Calculations on near-interface oxygen vacancy in a-Y₂O₃/a-SiO₂ (layer: amorphous SiO₂, distance from interface 1: 0.2 Å, bonded atoms: 2 Si + 1 Y) with HISS (remark: one site in one model; not converged with the cell's size; the same calculation in HSE06 missed its lab check) yield an ε(+2/0) − E_VBM, a-Y₂O₃ of 1.79 eV.